DFT results

Cu (Fm-3m), Ni-Cl pair (Ni on Cu's site and Cl on Cu's site), 108-site supercell, 4.41 Å apart, on lattice sites 4.37 Å apart, sharing 2 host neighbours / PBEsol on rescaled r²SCAN geometries (remark: the same calculation in r2SCAN missed its lab check on indium's pairs in Cu and Ag) / Eb (positive if bound): 0.014 eV
hexagonal La2O3, complex formed by interstitial H and a Ge dopant on a La site, charge +2, C1 symmetry, further mode above the host's phonon bands: the highest of 4, largest on an O with 1 Ge, 3 La and 3 O as neighbours / r²SCAN / ω_harm: 729 cm-1
amorphous Ga-Zn mixed oxide with a molar Ga-to-Zn ratio of 1:1, Ga atom (bonded to 4 O; 3.40 Å from the defect) at interstitial H (charge -1; as H on metal; nearest metals Ga at 1.6 Å, Zn at 2.1 Å, Ga at 2.9 Å, Zn at 3.0 Å and Zn at 3.3 Å) / HSE06 on r²SCAN geometries (remark: such values missed their lab check; a learned potential made the glass; usually not the lowest form at this charge) / C_Q(⁷¹Ga): 8.4 MHz
monolayer of MoS2, then modified (S replaced by O: 2.9 per nm²), recoil ejection of Mo from the surface, kick along the outward normal to the Mo atom, which has 4 Mo-S and 2 Mo-O bonds to the surface and lies 1.66 Å below the highest atom, 1.40 nm² cell at 0 K / r²SCAN (remark: not checked against measurements) / frozen-geometry removal energy E_rem of neutral Mo: 13.93 eV
GaAs (F-43m) with F on 6.25% of the As sites (1.4×10²¹ cm⁻³), periodic array of neutral dopants, at the undoped r2SCAN lattice, site symmetry mm2, no spin-orbit coupling / r²SCAN (remark: not checked against measurements; the host is distorted throughout the cell; other states lie between the host-like edges) / calculated bandgap from the top of the filled bands to the bottom of the empty bands in the doped cell, on the sampled k-mesh: 0.937 eV
interstitial hydrogen in amorphous indium tungsten zinc oxide (In:W:Zn = 3:1:2), charge -1, with H bonded to In at 1.85 Å, In at 1.92 Å, and 2.59 Å from the nearest O / r²SCAN (remark: a learned potential made the glass; this method's wavenumbers just missed their lab check) / top harmonic frequency among the H vibrations: 1555 cm-1 / H Bader charge: -0.43 e
amorphous In-Zn mixed oxide with a molar In-to-Zn ratio of 5:1, O atom (bonded to 3 In; 3.54 Å from the defect) at an O vacancy (charge +2; the missing O was bonded to 4 In; nearest metals In at 2.3 Å, In at 2.7 Å, In at 2.7 Å, In at 2.8 Å and In at 3.4 Å) / r²SCAN (remark: not checked against measurements; a learned potential made the glass; without the cell's charged background, about 0.2 eV higher per unit of positive charge; with the core hole its sign may differ) / initial-state oxygen 1s core-electron binding energy minus its mean value in the film without defects: 0.37 eV / initial-state O 1s core-level binding energy shift relative to the same atom in the defect-free structure: 0.40 eV
additional cobalt atom in the amorphous WO3 matrix, charge +2, Fermi level at mid-gap, mean over cells' lowest sites / HSE06 on r²SCAN geometries (remark: not checked against measurements; a learned potential made the glass; the glass settled further in some cells) / E_sol vs. isolated Co atom: -7.65 eV
homogeneous gas-phase silylation step Ti(CH3)Cl3 + SiHCl3 → Ti(SiCl3)(CH3)Cl2 + HCl / ωB97M-V//ωB97X-D3(BJ) / Eckart tunneling coefficient of the highest-lying transition state at 100 °C: 1.2 / Eckart tunneling coefficient of the highest-lying transition state at 200 °C: 1.1 / Eckart tunneling coefficient of the highest-lying transition state at 300 °C: 1.1 / Eckart tunneling coefficient of the highest-lying transition state at 400 °C: 1.1
substitutional hydrogen on an oxygen site, H_O, in amorphous aluminum tin zinc oxide (Al:Sn:Zn = 1:2:4) / HSE06 (remark: a learned potential made the glass; not checked against measurements) / inter-site standard deviation of the lowest single-step barrier, metal-bound H to hydroxyl, charge +1: 0.36 eV / SD over sites of the lowest one-hop barrier, H moving among the metal atoms, q = +1: 0.67 eV
gas-phase dissociation CoCp(C4H6) → Co(C4H6) + Cp, ligand: butadiene / ωB97M-V//ωB97X-D3(BJ) (remark: not checked against measurements; the double hybrid and the other functionals disagree; a ground state's spin is unsure) / bond dissociation energy D_0: 3.86 eV
adsorbed CHCHC on the Ni-terminated δ-phase Ni2Si(100) slab (lattice parameters b < a < c) with a preadsorbed Si coverage of 15.3 nm⁻², 1.05 nm² cell / optB88-vdW//rev-vdW-DF2 (remark: the same calculation in rev-vdW-DF2 missed its lab check on clean surfaces) / formation energy ΔEf with respect to gaseous CH4 and H2: 3.53 eV / adsorption energy relative to that on the clean surface (positive = destabilized): -0.22 eV
amorphous In-Ga mixed oxide with a molar In-to-Ga ratio of 1:2, O atom (bonded to 2 In and 1 Ga at 1.82 to 2.10 Å), defect-free, quenched sample 8 / r²SCAN (remark: such values missed their lab check; a learned potential made the glass) / ¹⁷O quadrupole coupling C_Q (eQV_zz/h): 5.69 MHz / EFG tensor asymmetry: 0.26
bare W(110) surface, ordered monolayer of the amine C6H7N (R-NH2 → RNH2*, R = phenyl), 3.54 molecules per nm², 1 per cell / rev-vdW-DF2 (remark: this kind of calculation missed its lab check; such tilts were far too large; a ring has leant over, and binds through its carbons) / θ_tilt of the chains (vs surface normal): 62 °
rutile SnO2 (P42/mnm), In on Sn's site next to interstitial H, charge +1, spin 1/2, about C1 symmetry, nucleus: O with 2 Sn at 2.17 to 2.18 Å and 1 In at 2.30 Å, with the most spin / HSE06 / isotropic part of the ¹⁷O hyperfine tensor: -52.1 MHz / ¹⁷O dipolar hyperfine coupling T (A∥ = a_iso + 2T): -132 MHz / ¹⁷O quadrupole coupling constant: -13.6 MHz / asymmetry parameter of the electric-field-gradient (EFG) tensor: 0.28 / spin density integrated over the atom's Voronoi cell: 0.901 electrons / spin-up minus spin-down s occupation in the atom's PAW sphere: 0.013 electrons
CH3NC(CH3)NCH2 adsorbed on Al-terminated Ni2Al3(10-11) / detailed balance with unit sticking on RPBE//rev-vdW-DF2 (remark: the same calculation in rev-vdW-DF2 missed its lab check on binding energies) / log10 k_des (s⁻¹) at 200 °C: -10.8 / log10 k_des (s⁻¹) at 300 °C: -5.6 / log10 k_des (s⁻¹) at 400 °C: -1.9